First-principles data

amorphous InGaZnO_x (In/Ga/Zn molar ratio 1/2/1), O atom (bonded to 1 In, 1 Ga and 1 Zn; to 2 In, 1 Ga and 1 Zn without the defect; 2.92 Å from the defect) at an O vacancy holding one H (charge -1; as H on metal; the missing O was bonded to 1 In and 2 Ga; nearest metals In at 1.6 Å, Ga at 1.7 Å, Ga at 2.0 Å, Zn at 3.4 Å and In at 3.8 Å)
functional: DFT-r2SCAN
remark: such values missed their lab check; a learned potential made the glass; metals trap two of the electrons, and in HSE06 such forms are almost never as stable as charge +1
¹⁷O quadrupolar coupling constant C_Q: -3.81 MHz
asymmetry parameter η of the electric field gradient tensor: 0.88

isolated neutral F–Sn diatomic system, lowest electronic state found, classical scattering by the repulsive part of the potential, by centre-of-mass energy
functional: scalar-relativistic ωB97M-V
remark: not checked against measurements
transport cross-section σtr at E = 100 eV: 3.24 Å²
transport cross-section σtr at E = 300 eV: 1.92 Å²
transport cross-section σtr at E = 1000 eV: 0.947 Å²
transport cross-section σtr at E = 3000 eV: 0.439 Å²

cubic SrPtGe (P2_13, No. 198), r2SCAN structure
functional: HSE06 + Boltzmann transport with a constant relaxation time
remark: the same calculation in r2SCAN missed its lab check on Hall coefficients for a constant mean free path
ordinary RH (295 K, B → 0): 12.2 ×10⁻¹⁰ m³/C

zinc-blende SiGe (F-43m), Cr on Si's site, an ordered alloy, net spin 2 μB at charge 0 and 3 μB at charge -1
functional: HISS
remark: may be a broken-symmetry spin state; such values missed their lab check
PL band width W(0 K) for electron capture by the 0 state: 0.09 eV
FWHM at 0 K of the luminescence from hole capture by a centre of charge -1: 0.10 eV

aqueous silicon nitride etch step in which water breaks the Si-N bond of the model cluster Si(NH2)2(OH)-NHSiH3 with the help of ethylene diamine, 3 further explicit waters, etchant at 1 mol/L, associative path
functional: PBE0-D3(BJ)/SMD//B3LYP-D4
remark: this method missed its lab check; the change with temperature is unreliable; ωB97M-V's Si-N barriers are far below those from measured etch rates
log10 of the pseudo-first-order Eyring rate constant per bond in s⁻¹ at 80 °C and 1 mol/L etchant: 2.9

gas-phase reaction Ir(acac)(C4H6) → Ir(C4H6) + acac, C4H6: butadiene, acac: acetylacetonato
functional: r²SCAN-D4//PBE0-D3(BJ)
remark: not checked against measurements
bond dissociation energy at 298 K (as an enthalpy): 494.7 kJ/mol

surface reaction CH3C(CH)O_ads → CH3CCH_ads + O_ads on RhAl(110), Al/Rh termination
functional: harmonic transition-state theory on r²SCAN+rVV10//rev-vdW-DF2
remark: the same calculation in rev-vdW-DF2 missed its lab check on barriers
lg(k_fwd/s⁻¹) at 200 °C: 3.9
lg(k_fwd/s⁻¹) at 300 °C: 5.5
lg(k_fwd/s⁻¹) at 400 °C: 6.6
log10 of the backward rate constant in site⁻¹ s⁻¹ at 300 °C and unit coverages: -0.6

NH* → H* + N* on C-precovered Rh(111) (4.0 C/nm²), 1.01 nm² cell
functional: harmonic transition-state theory on rev-vdW-DF2
remark: this method missed its lab check on clean surfaces' barriers
log10 of the backward rate constant in site⁻¹ s⁻¹ at 300 °C and unit coverages: 5.9